First-principles data

| compound | space group | case | method | result |
|---|---|---|---|---|
| GeZr2O6 | No. 21 | - | SevenNet-l3i5 (machine-learned potential) | atomic volume 23.1 Å3/atom |
| Ga6InAlN8 | No. 111 | - | HSE06@PBE | calculated energy gap 2.77 eV |
| ZrRuN2 | R-3m | +1.2% shear strain between [0001] and [1-100] | DFT (PBEsol) | E(ε) − E(0) 1.006 meV per atom; shearing stress 2.589 GPa |
| Ba2TiTaO6 | No. 123 | - | DFT (PBE) | formation energy -3.15 eV/atom |